Calculated properties

compound, symmetry, system, method, remark, result
In₃Se₂S₂, "C2/m, no. 12", -, r²SCAN, -, charge-current spin polarization Pj (majority spin positive) 0.00 %; smallest unscreened plasma frequency for any polarisation direction 1.67 eV; max. eigenvalue of the ωp tensor 4.03 eV; ρ × λ 34.1 10⁻¹⁶ Ω m²; best-axis ρλ product 24.8 10⁻¹⁶ Ω m²; product of bulk resistivity and mean free path along the least favourable axis 133.4 10⁻¹⁶ Ω m²
CuCd₂GaS₄, "Cm, no. 8", -, HSE, -, computed minimum vertical gap between the valence and conduction bands 1.14 eV
GaNb₃O₉, "Pc, no. 7", no spin, r²SCAN, -, computed minimum vertical gap between the valence and conduction bands 3.21 eV
CaBeGe, "P6̄m2, no. 187", (112̄2) face, r²SCAN, -, surface energy 1.09 J/m²
Pd₃Pt₂, "I4/mmm, no. 139", -, r²SCAN, -, average volume per atom 15.1 Å³ per atom
CdZn₂Te₃, "Cc, no. 9", -, HSE, -, computed bandgap 1.94 eV
chalcopyrite-type BeSiP₂, -, -, BSE on r2SCAN, -, linear dichroism in P K-edge XAS 0.04 Mb; BSE depth of the lowest-energy P K-edge XAS peak below the CBM -0.7 eV
BaCaMgP₂, "Cmc2₁, no. 36", -, r²SCAN, -, mass per unit volume 3.30 g/cm³; formation energy with respect to competing phases -26 meV/atom; cohesive energy 3.79 eV atom⁻¹
Ca₄MnTe₅, "I4̄, no. 82", -, "r2SCAN+rVV10, for one domain at 0 K", -, magnitude of the longitudinal piezoelectric coefficient d33 along c 0.0 pC/N
Sr₃Ge₂P₄, "P2₁/c, no. 14", "temperature: 300, mass of: Ge, mass: 31.0", "Boltzmann equation in r2SCAN+rVV10, with Ge's mass set to 31", -, "relative coherence contribution to the lattice thermal conductivity at 300 K (BTE, r2SCAN, one element's mass changed) 4.92 %; four-phonon contribution to the total scattering rate of heat-carrying phonons at 300 K with one element's mass modified (BTE, r2SCAN) 4.1 %; phonon MFP at 50% κL accumulation at 300 K from the r2SCAN BTE with the atomic mass of one element modified 70.6 nm; lattice thermal conductivity along the a axis at 300 K from the Boltzmann transport equation in r2SCAN with the atomic mass of one element changed 4.49 W/(m·K); κL along b at 300 K (r2SCAN, phonon BTE, modified mass for one element) 3.97 W/(m·K); phonon thermal conductivity in the c direction at 300 K from the BTE with r2SCAN force constants and one element assigned a different mass 4.93 W/(m·K)"
Cs₂NbF₆, "P3̄m1, no. 164", -, r²SCAN, the magnetic order is undecided, maximum local moment m_max 0.49 μ_B; magnetic polarization J 0.00 T; energy of the lowest non-ferromagnetic order relative to the ferromagnetic state -1 meV per magnetic atom
Sc2InAl, Fm-3m, (311) surface, r²SCAN, perhaps lowered by a distortion, surface energy 1.30 J/m²